Q: What does r2SCAN+rVV10 with HSE06 band edges give for a H interstitial in zinc-blende CdTe (at the chemical-potential limit giving the lowest formation energy, Δμ(H) = -0.71 eV (elemental reference)) (remark: not checked against measurements)?
A: The energy of formation for net charge +1 with the electron chemical potential at the VBM is 1.02 eV, the energy of formation for net charge -1 with the electron chemical potential at the VBM is 3.38 eV and the formation energy with the Fermi level at midgap is 1.81 eV.

Task: estimate the r2SCAN+rVV10 with HSE06 band edges result for a K interstitial in cubic ordered InAs₀.₂₅P₀.₇₅ in P4̄3m (ordered alloy, at the chemical-potential limit that minimizes the defect formation energy, μ_K = -0.99 eV referenced to the element) (remark: a lower state may be missing; not checked against measurements).
Answer: energy of formation for net charge +1 with the electron chemical potential at the VBM 1.47 eV and formation energy with the Fermi level at midgap 2.05 eV